Calculated properties

GGA-PBEsol run on ZrSn2S6, two-dimensional structure, -1% biaxial strain in its plane finished: electron affinity = 5.7 eV
r²SCAN run on CrMoO6, sheet, +1% biaxial strain in its plane (remark: doubtful) finished: electron affinity = 7.8 eV
optB86b-vdW run on ZrSSe, two-dimensional structure, +2% biaxial strain in its plane (remark: doubtful) finished: electron affinity = 5.3 eV
GGA-PBEsol run on ordered InTe0.5Se0.5, two-dimensional structure (remark: doubtful) finished: electron affinity = 4.4 eV
GGA-PBEsol run on Bi2Te3, sheet finished: electron affinity = 4.5 eV
revPBE run on ordered SnSe0.5S1.5, two-dimensional structure, +0.75% biaxial strain in its plane finished: electron affinity = 5.2 eV
HSEsol run on indium monotelluride, two-dimensional structure finished: electron affinity = 3.6 eV
GGA-PBE run on Ga4N3Cl3, two-dimensional structure (remark: doubtful) finished: electron affinity = 4.7 eV
PBE0@PBE run on Sb2SeTe2, sheet, -0.75% uniaxial strain along a shortest lattice vector (remark: doubtful) finished: electron affinity = 3.8 eV
r²SCAN+D3(BJ) run on BiSbSe3, two-dimensional structure (remark: doubtful) finished: electron affinity = 4.9 eV
HSE run on MoSSe, two-dimensional structure (remark: doubtful) finished: electron affinity = 4.2 eV
PBE+D3 run on BiPN2F2, two-dimensional structure finished: electron affinity = 2.8 eV
GGA-PBE run on gold monobromide, two-dimensional structure, +1% biaxial strain in its plane finished: electron affinity = 3.3 eV
HSE06@PBE run on LaLuGeI2, sheet (remark: doubtful) finished: electron affinity = 4.0 eV
GGA-PBEsol run on ordered InTe0.25S0.25Se0.5, two-dimensional structure (remark: doubtful) finished: electron affinity = 4.5 eV
DFT-LDA run on BiSbS3, two-dimensional structure, +2.4% biaxial strain in its plane (remark: doubtful) finished: electron affinity = 5.6 eV
revPBE run on GeSb2Se4, two-dimensional structure (remark: doubtful) finished: electron affinity = 5.6 eV
LAK run on SnS, sheet (remark: doubtful) finished: electron affinity = 4.2 eV
r²SCAN+D3(BJ) run on Sb2SSeI2, two-dimensional structure finished: electron affinity = 4.3 eV
GGA-PBE run on CoCrCl6, two-dimensional structure finished: electron affinity = 5.1 eV
r²SCAN run on As4P3I3, two-dimensional structure, +4% biaxial strain in its plane (remark: doubtful) finished: electron affinity = 5.4 eV
DFT-LDA run on SnGeS4, sheet, on the lattice of SnGeSe4 finished: electron affinity = 6.3 eV
r²SCAN+SOC run on PbSeO3, sheet finished: electron affinity = 2.3 eV
GGA-PBE run on ordered In0.5Ga0.5Te, two-dimensional structure finished: electron affinity = 4.0 eV